DFT results

| compound | space group | case | method | remark | result |
|---|---|---|---|---|---|
| LaPd2Sb2 | P4/nmm | +2.25% shear strain between [110] and [001] | PET-OMAD-S (machine-learned potential) | doubtful: the cells may differ in a second way, such as a distortion that only some of them made, so their differences needn't come from the stated change | energy relative to the unstrained cell -0.657 meV/atom; shear stress 0.368 GPa |
| tetragonal Zr2N | P4_2/mnm | under uniaxial strain of +3.6% in the [001] direction | PET-OMAD-S (machine-learned potential) | - | energy relative to the unstrained cell 16.01 meV/atom; uniaxial stress, positive in tension 8.787 GPa |
| h-boron nitride | - | uniaxial strain ∥ [1-100]: +1.6%, transverse dimensions constant | GFN1-xTB (tight binding) | - | energy relative to the unstrained cell 6.010 meV/atom; uniaxial stress, positive in tension 12.93 GPa |
| In3Al3N4As2 | P3m1 | +1.5% biaxial strain in the (0001) plane, other dimensions held | MACE-MPA-0 (machine-learned potential) | - | energy relative to the unstrained cell 5.061 meV/atom; mean in-plane stress, positive in tension 3.024 GPa |
| orthorhombic ordered Mg0.75Zn0.25O | Cmmm | biaxial ε_∥ = +2.4%, (001) plane | GGA-PBE | - | energy relative to the unstrained cell 11.46 meV/atom; mean in-plane stress, positive in tension 7.576 GPa |
| In4SbP3 | P-43m | +4.5% biaxial strain in the (001) plane | r²SCAN | - | energy relative to the unstrained cell 26.49 meV/atom; mean in-plane stress, positive in tension 3.216 GPa |
| orthorhombic La3Ni4Si4 | Immm | biaxial ε_∥ = +0.5%, (001) plane | PET-MAD-S 1.6 (machine-learned potential) | - | energy relative to the unstrained cell 0.406 meV/atom; mean in-plane stress, positive in tension 0.692 GPa |
| trigonal Zn3SSeTe | P3m1 | (0001) biaxial strain, ε_∥ = +1.5%, ε_⊥ = 0 | Stillinger-Weber (force field) | - | energy relative to the unstrained cell 7.628 meV/atom; mean in-plane stress, positive in tension 3.243 GPa |
| cubic ordered Mo0.25W0.75 | Fm-3m | biaxial ε_∥ = -1%, (001) plane | EAM (force field) | - | energy relative to the unstrained cell 5.437 meV/atom; mean in-plane stress, positive in tension -5.507 GPa |
| CrWN2 | P-6m2 | -1% biaxial strain in the (0001) plane | PET-OMat-S (machine-learned potential) | - | energy relative to the unstrained cell 3.488 meV/atom; mean in-plane stress, positive in tension -5.878 GPa |
| monoclinic InGa5PAs5 | Cm | biaxial ε_∥ = +1.5%, (010) plane | GFN1-xTB (tight binding) | - | energy relative to the unstrained cell 4.020 meV/atom; mean in-plane stress, positive in tension 1.775 GPa |
| cubic perovskite potassium magnesium trifluoride | Pm-3m | (110) biaxial strain, ε_∥ = +1%, ε_⊥ = 0 | SevenNet-l3i5+D3(BJ) (machine-learned potential) | - | energy relative to the unstrained cell 1.354 meV/atom; mean in-plane stress, positive in tension 1.632 GPa |
| α-titanium | P6_3/mmc | biaxial ε_∥ = -1.6%, (10-10) plane | PET-MAD-S 1.6 (machine-learned potential) | - | energy relative to the unstrained cell 2.776 meV/atom; mean in-plane stress, positive in tension -1.474 GPa |
| orthorhombic SnPbGeSi | Pmm2 | biaxial ε_∥ = -1.5%, (001) plane | PET-OMAD-S (machine-learned potential) | - | energy relative to the unstrained cell 2.752 meV/atom; mean in-plane stress, positive in tension -1.031 GPa |
| monoclinic zinc metaphosphate | C2/c | under +2.25% shear between [001] and [010] | GGA-PBE | - | energy relative to the unstrained cell 0.867 meV/atom; shear stress 1.036 GPa |
| La2Co3Cu3 | Pmmm | +1.2% biaxial strain in the (001) plane | PET-OMat-S (machine-learned potential) | - | energy relative to the unstrained cell 1.841 meV/atom; mean in-plane stress, positive in tension 1.512 GPa |